Calculated properties

Formula	Space group	System	Method	Remark	Formation energy from the elements [eV atom⁻¹]
NbTi2Mo2S10	Cm	-	r2SCAN+D3(BJ)	-	-1.2
MgBi2Te4	R-3m	-	r2SCAN+D3(BJ)	-	-0.5
CaSn2Br6	#12	2D sheet, 1-layer slab	r2SCAN-L	doubtful: it includes the strain energy of another functional's geometry	-1.4
NbRhSb	#216	-	GGA-PBEsol	-	-0.3
SrCaAuAg	#216	-	HSE06	doubtful: it includes the strain energy of another functional's geometry	-0.4
ordered Hg0.2Zn0.8S0.6Te0.4	#8	-	optPBE-vdW	doubtful: it includes the strain energy of another functional's geometry	-0.6
V5Ga2Si	#140	-	PET-MAD-S 1.6 (machine-learned potential)	-	-0.3
Nb2Se3	P3m1	-	optB88-vdW	doubtful: it includes the strain energy of another functional's geometry	-0.8
ordered Ga0.25Al0.75P0.5As0.5	#156	-	PBEsol+D3	doubtful: it includes the strain energy of another functional's geometry	-0.5
HfTiPd	#62	-	HSE06	doubtful: it includes the strain energy of another functional's geometry	-0.5
Ru2Si	#62	-	r2SCAN+D3(BJ)	-	-0.4
Ti5CrN6	#12	-	HSE06	not the ground state; doubtful: it includes the strain energy of another functional's geometry	-1.6
Co2AgCu3	#156	-	r²SCAN	-	0.2
Ba6Pt2Au	#162	-	PET-MAD-S 1.6 (machine-learned potential)	-	-0.7
Mg2LaSnGe	I4mm	-	LDA	doubtful: it includes the strain energy of another functional's geometry	-0.5
TaWS3Te	#8	-	mBEEF	doubtful: it includes the strain energy of another functional's geometry	-0.7
Sr2IrCuO6	#87	-	SevenNet-0 (machine-learned potential)	not the ground state; doubtful: it relaxed to a cell whose proportions differ from the given one's by over 8%	-1.6
BaCaMg2Bi4	Imma	-	GGA-PBEsol	-	-0.6
K2SiP2	#72	-	GGA-PBEsol	-	-0.5
Pt3AgCu4	#25	-	r²SCAN	-	-0.1
Sc3RuGa2Zn3	P-62m	-	SG4	-	-0.4
TiV3S8	Immm	-	GGA-PBEsol	-	-0.9
LiBS2	#122	-	GGA-PBEsol	-	-0.9
HfZrTiSe6	#149	-	vdW-DF-cx	doubtful: it includes the strain energy of another functional's geometry	-1.3